RPBE on rescaled rev-vdW-DF2 geometries predicts that Ta substituting for one Co atom in the top layer of Co/Si-terminated CoSi₂(110) (remark: the same calculation in rev-vdW-DF2 missed its lab check on pure metals; reference state: metastable, as the impurity lies lower away from the site) has an energy of segregation from the corresponding site 3.8 Å deep to this site (negative if favorable) of -0.92 eV. BEEF-vdW on rescaled rev-vdW-DF2 geometries predicts that Sb in place of one Si atom 2.1 Å below the Sc-terminated ScSi(010) surface (axes c < a < b) (remark: the same calculation in rev-vdW-DF2 missed its lab check on pure metals; reference state: run without spin, though it may be magnetic) has an energy of segregation from the corresponding site 5.4 Å deep to this site (negative if favorable) of -0.04 eV. RPBE on r2SCAN geometries predicts that Cr substituting for Pt at the unstable stacking fault for 1/6[112̄] slip on (111) in Pt [Fm3̄m, cubic] (remark: not checked against measurements) has a segregation energy at the site closest to the fault plane (negative = bound) of 0.053 eV and a ΔE_seg (most favorable site near the fault, negative = segregation favored) of -0.027 eV. RPBE on rescaled rev-vdW-DF2 geometries predicts that the Cu_Ni defect 1.4 Å beneath the Al-terminated (100) surface of NiAl (remark: the same calculation in rev-vdW-DF2 missed its lab check on pure metals) has an energy of segregation from the corresponding site 4.3 Å deep to this site (negative if favorable) of 0.00 eV. PBEsol on r2SCAN geometries predicts that Cu on Hf's site at the coherent twin boundary through the cations on (111) in HfN [Fm-3m] (remark: not checked against measurements; the reference site may not be converged; a lower structure may be missing) has a segregation energy at the site closest to the fault plane (negative = bound) of 0.692 eV and a ΔE_seg (most favorable site near the fault, negative = segregation favored) of 0.073 eV. r2SCAN (VASP) gives the Au vacancy at the (111) coherent twin boundary in Au [Fm3̄m, cubic] (remark: not checked against measurements) a segregation energy at the site closest to the fault plane (negative = bound) of 0.037 eV and a ΔE_seg (most favorable site near the fault, negative = segregation favored) of 0.019 eV. PBEsol on rescaled r2SCAN geometries (VASP) predicts that Hg replacing Cd at the I_2 fault, (0001) plane, in CdSe [P6₃mc, hexagonal] (charge state 0) (remark: not checked against measurements) has a segregation energy at the site closest to the fault plane (negative = bound) of -0.009 eV.